Crystal & Space group & Case & Theory & Remark & Result & expt. \\
\hline
Cd2SSe & P3m1 & (11-20) surface, 4.2 Å film & DFT (PBEsol) & - & γ$_{surf}$ 0.30 J/m² & - \\
ZnBi2SnO6 & R3 & As substituting for Bi (site 2 of 2), 1 in 8 & DFT-LDA & doubtful: it includes the strain energy of another functional's geometry & substitution energy E$_{sub}$ 0.69 eV & - \\
sodium bismuth tetrafluoride (11-20) & #166 & 4.1 Å film & PBE0@PBE & - & electron affinity (EA) 1.80 eV & - \\
intermetallic CaBi$_{2}$ & #63 & - & r2SCAN meta-GGA & doubtful: it includes the strain energy of another functional's geometry & formation energy -0.61 eV per atom & - \\
Nb2Se3 & P-1 & neutral Se vacancy (5-fold site), 30-atom cell, Se-rich & PET-OMAD-S (machine-learned potential) & - & formation energy E$_{f}$ 3.41 eV & - \\
GaAl$_{2}$As$_{3}$ (gallium aluminum arsenide) & #44 & (010) surface plane, 12.2 Å film & HSE06@PBE & - & ionization energy 5.55 eV & - \\
niobium-three-tin (111) & #221 & 9.6 Å film & DFT (PBEsol) & - & calculated band gap 0.00 eV & bulk Nb3Sn (A15, Pm-3n): band gap 0 eV (a metal, no gap) \\
ordered K$_{2}$Sn$_{0.5}$Si$_{0.5}$O$_{3}$ & #11 & - & DFT-LDA & doubtful & hole effective mass (harmonic mean over directions) 1.942 m_e & - \\
Na$_{2}$CuInP$_{2}$ (sodium copper indium phosphide) & - & thin (001)-oriented layer, about 7 Å thick, with K for the outermost Na & r2SCAN+D3(BJ) & - & workfunction 1.72 eV & - \\
Ga$_{10}$AlSbP$_{12}$ & #1 & - & PET-OMAD-S (machine-learned potential) & - & speed of sound (shear waves, polycrystal) 2.588 km/s; Debye temperature Θ$_{D}$ from the average sound velocity 314.7 K & - \\
ordered Zn$_{0.75}$Cd$_{0.25}$Se & #215 & $\mathrm{In_{Cd}}$ center, 1 in 4 & DFT (PBE) & - & substitution energy E$_{sub}$ 1.02 eV & - \\
wurtzite ZnS & P63mc & neutral S vacancy, 36-atom cell & PBE0 & - & calculated largest E$_{g}$ near the Fermi energy 3.881 eV; calculated E$_{gap}$ (HOMO-LUMO) 3.881 eV & undoped ZnS (2H, P63mc): band gap 3.91 eV (2 K, gap at Gamma) \\
intermetallic Ni$_{3}$AgAl$_{6}$ & #164 & - & r2SCAN meta-GGA & - & formation energy -0.45 eV per atom & - \\
gallium monoselenide & - & neutral $\mathrm{v_{Se}}$ center in a sheet, 32-atom cell, Se-rich & DFT (PBEsol) & - & formation energy E$_{f}$ 2.19 eV & - \\
4Hb-TaSe2 & P63/mmc & sheet, 1 layer & r2SCAN meta-GGA & - & workfunction 4.75 eV & - \\
CoFe & Cmmm & (100) surface, 5.6 Å film & LDA (VWN) & doubtful: it includes the strain energy of another functional's geometry & γ$_{surf}$ 3.16 J/m² & - \\
ordered SnSe$_{0.5}$S$_{1.5}$ & - & two-dimensional structure & PET-OMat-S (machine-learned potential) & - & average in-plane Young's modulus of the sheet 60.02 N/m & - \\
Si$_{3}$C & #156 & neutral $\mathrm{O_{i}}$ center, 36-atom cell & DFT (PBEsol) & - & DOS within ~0.4 eV of E$_{F}$ 0.210 states/eV per atom & - \\
In3AuSn & Cm & (010) surface, 7.0 Å film & DFT (PBEsol) & - & workfunction 4.14 eV & - \\
WSiC2 & P3m1 & - & DFT-LDA & - & DOS within ~0.4 eV of E$_{F}$ 0.296 states/eV per atom & - \\
Sc2Pt3Si2 & - & (010) film, about 13 Å thick, with Hf for the outermost Sc & r2SCAN meta-GGA & - & workfunction 4.24 eV & - \\
La2FeCoSi2 & P-4m2 & Ge substituting for Si, 1 in 8 & DFT (PBE) & - & DOS within ~0.4 eV of E$_{F}$ 0.677 states/eV per atom & - \\
tetragonal SrHfO3 & I4/mcm & - & SevenNet-0 (machine-learned potential) & - & volume per atom 13.9 Å³/atom & - \\
SnGeSe2 & P21/m & sheet, 1 layer & HSE06@PBE & - & electron affinity (EA) 3.76 eV & - \\
Ge$_{2}$Si & #12 & $\mathrm{Al_{Si}}$ center, 8.33% Al & DFT (PBEsol) & - & lattice constant a 13.13 Å; b-axis length 3.964 Å; unit-cell parameter c 5.628 Å; ⟨d$_{NN}$⟩ (dopant site, 4-fold coordination) 2.443 Å; relative variation of the volume per atom 0.673 % & - \\
vacancy-ordered double perovskite cesium chlorostannate & - & - & PET-OMat-S (machine-learned potential) & - & formation energy -1.72 eV per atom & - \\
Ta$_{2}$NbN$_{3}$ (tantalum niobium nitride) & #189 & (10-10) surface plane, 9.0 Å film & DFT (PBEsol) & - & γ$_{surf}$ 3.56 J/m² & - \\
intermetallic HfMo (010) & #65 & 14.7 Å film & optB86b-vdW & - & DOS within ~0.2 eV of E$_{F}$ 1.072 states/eV per atom & - \\
β-Si3N4 & P63/m & neutral Si vacancy, 28-atom cell, Si-rich & DFT (PBE) & - & formation energy E$_{f}$ 11.30 eV & - \\
Pd5PtZnAl & P4/mmm & - & PET-OMat-S (machine-learned potential) & - & enthalpy of mixing ΔH$_{mix}$ from the P4/mmm end members Pt$_{6}$ZnAl and Pd$_{6}$ZnAl -4.985 meV per atom & - \\
intermetallic Ti$_{3}$Rh$_{5}$ & #55 & - & PW91 & doubtful: the average over energy may be far from the value at the Fermi level itself, and can even change the other way & DOS within ~0.4 eV of E$_{F}$ 0.537 states/eV per atom & - \\
ordered Sc$_{0.5}$In$_{0.5}$N & - & thin (11-20)-oriented layer, about 7 Å thick, with Y for the outermost Sc & DFT (PBE) & - & electron affinity (EA) 2.98 eV & - \\